Simulation summary

With r²SCAN, we obtain for an O atom (bonded to 2 Ga and 1 Zn; 2.88 Å from the defect) at an O vacancy holding two H (charge 0; as two H on metals; the missing O was bonded to 2 Ga and 1 Zn; nearest metals Ga at 1.7 Å, Ga at 1.9 Å, Zn at 2.0 Å, Zn at 3.8 Å and In at 3.9 Å) in amorphous InGaZnO₄ (a-InGaZnO₄) (remark: such values missed their lab check; a learned potential made the glass) a quadrupole coupling C_Q of ¹⁷O of 4.84 MHz and a field-gradient asymmetry η of 0.69.